Simulation summary

When InGaAlAs3 [Pm] is calculated with PET-OMat-S+D3(BJ) (machine-learned potential), the bulk modulus is 63 GPa.
We ran GGA-PBE on Zr2AsP3S12 [Pm] and found that its bulk modulus is 19 GPa.
We ran MACE-MPA-0 (machine-learned potential) on Si7Ge [P-43m] and found that its bulk modulus is 84 GPa.
When NaGeNO [Pca21] is calculated with MACE-MPA-0+D3(BJ) (machine-learned potential), the bulk modulus is 94 GPa.
We ran SevenNet-l3i5 (machine-learned potential) on BaSr2HfTi2O9 [P-3m1] and found that its bulk modulus is 162 GPa.
We ran Stillinger-Weber (force field) on Zn4CdS3Se2 [Cm] and found that its bulk modulus is 77 GPa.
We ran GFN1-xTB (tight binding) on Ga6P3SbAs2 [Pm] and found that its bulk modulus is 63 GPa.
When MgZn2S2Se [I-4m2] is calculated with PET-OMat-S (machine-learned potential), the bulk modulus is 59 GPa.
We ran GFN1-xTB (tight binding) on GeSi3 [C2/m] and found that its bulk modulus is 81 GPa.
When LiLaSb2 [P4/nmm] is calculated with SevenNet-0 (machine-learned potential), the bulk modulus is 50 GPa.
We ran GGA-PBE on LuGaO3 [R3c] and found that its bulk modulus is 137 GPa.
We ran WC on Cd3HgSe4 [P-43m] and found that its bulk modulus is 54 GPa.
We ran vdW-DF-C09 on CsRbHfF6 [P3m1] and found that its bulk modulus is 37 GPa.
We ran GGA-PBEsol on InAlAsSb [Pmm2] and found that its bulk modulus is 55 GPa.
When spinel cadmium chromium sulfide [Fd-3m] is calculated with PET-OMat-S (machine-learned potential), the bulk modulus is 77 GPa.
When RuMnO4 [Cmmm] is calculated with MACE-MPA-0 (machine-learned potential), the bulk modulus is 104 GPa.